Calculated properties

Formula; Symmetry; Case; Theory; Remark; Result
monoclinic HfO2; P21/c; Rh on Hf's site, net spin 0 μB at charge -3 and 1 μB at charge -4, in a metastable form at charge -3; DD-r2SCAN; one charge is never the lowest (negative U); "mass-weighted displacement ΔQ between the charge states (-3/-4) 3.67 amu^½ Å; largest displacement of an atom between the charge states (-3/-4) 0.48 Å"
low quartz (silicon dioxide); -; vacancy–vacancy defect pair (V(Si)–V(O)), M_tot = 0 μ_B at q = +2, M_tot = 1 μ_B at q = +1, metastable state at q = +2; r2SCAN; "a lower electronic state was found; it has rearranged away from the named sites; one charge is never the lowest (negative U); an unsure charge correction; less sure for a partly filled level; one charge would lose its carrier to a band"; "mass-weighted displacement ΔQ between the charge states (+2/+1) 19.20 amu^½ Å; largest displacement of an atom between the charge states (+2/+1) 1.37 Å"
IGZO; P2/m, no. 10; nitrogen on the oxygen site (N(O)), ordered cation arrangement, at the O site with 2 Ga and 2 Zn nearest neighbours, mean distance 1.99 Å, net magnetization 2 μB in charge state +1 and 1 μB in charge state 0, metastable structure in charge state 0; DD-r2SCAN; one charge is never the lowest (negative U); "mass-weighted displacement ΔQ between the charge states (+1/0) 2.29 amu^½ Å; largest displacement of an atom between the charge states (+1/0) 0.13 Å"
beta-silicon nitride; -; silicon self-interstitial (Si(i)), M_tot = 1 μ_B at q = -3, M_tot = 0 μ_B at q = -4, metastable state at q = -3; DD-r2SCAN; an unsure charge correction; "mass-weighted displacement ΔQ between the charge states (-3/-4) 1.88 amu^½ Å; largest displacement of an atom between the charge states (-3/-4) 0.20 Å"
4H-silicon carbide; P6_3mc, no. 186; tungsten on the silicon site (W(Si)), quasi-cubic Si site, spin moment 0 μB in charge state +2 and 1 μB in charge state +1; r2SCAN; -; "mass-weighted displacement ΔQ between the charge states (+2/+1) 0.66 amu^½ Å; largest displacement of an atom between the charge states (+2/+1) 0.05 Å"
c-silicon; -; interstitial germanium (Ge(i)), total magnetic moment 0 μB for q = +2 and 1 μB for q = +1; HISS; one charge is never the lowest (negative U); "mass-weighted displacement ΔQ between the charge states (+2/+1) 3.80 amu^½ Å; largest displacement of an atom between the charge states (+2/+1) 0.41 Å"
β-gallium(III) oxide; -; lithium on the gallium site (Li(Ga)), 4-fold O-coordinated Ga site, mean distance 1.84 Å, total magnetic moment 2 μB for q = 0 and 1 μB for q = -1; DD-r2SCAN; -; "mass-weighted displacement ΔQ between the charge states (0/-1) 2.40 amu^½ Å; largest displacement of an atom between the charge states (0/-1) 0.19 Å"
wurtzite GaN; P63mc; Zn on Ga's site, net spin 1 μB at charge 0 and 0 μB at charge -1; r2SCAN; depends on the cell's size; "mass-weighted displacement ΔQ between the charge states (0/-1) 0.46 amu^½ Å; largest displacement of an atom between the charge states (0/-1) 0.02 Å"
α-aluminum oxide; R-3c, no. 167; antimony on the aluminum site (Sb(Al)), total magnetic moment 1 μB for q = -1 and 0 μB for q = -2; HISS; -; "mass-weighted displacement ΔQ between the charge states (-1/-2) 2.67 amu^½ Å; largest displacement of an atom between the charge states (-1/-2) 0.31 Å"
wurtzite aluminum nitride; -; vacancy–yttrium defect pair (V(Al)–Y(Al)), M_tot = 2 μ_B at q = -1, M_tot = 1 μ_B at q = -2, metastable state at q = -1; HSE06; -; "mass-weighted displacement ΔQ between the charge states (-1/-2) 1.58 amu^½ Å; largest displacement of an atom between the charge states (-1/-2) 0.11 Å"